DFT results

According to DFT-r2SCAN, an Ag substitutional on Ir (Ag_Ir) in Mg3Y3Ir2Al (P31m) (sublattice concentration 1/6) has a lattice constant a of 7.338 Å, a lattice constant c of 4.208 Å, a mean distance from the doped site to its 9 nearest neighbours of 3.057 Å and a change in volume per atom of 1.930 %.

According to DFT-r2SCAN, Zr2TiGa2 (P4/mbm) has a lattice constant a of 7.064 Å, a lattice constant c of 3.806 Å, a density of 6.466 g/cm³, a mean distance to the nearest neighbour of 2.656 Å and a shortest distance between two atoms of 2.500 Å.

According to DFT-r2SCAN, Mg2Pt6B (Fm-3m) has a lattice constant a of 8.082 Å.

At the DFT-r2SCAN level, Ra2MgF6 (I4/mmm) shows a lattice constant a of 4.111 Å and a lattice constant c of 16.78 Å.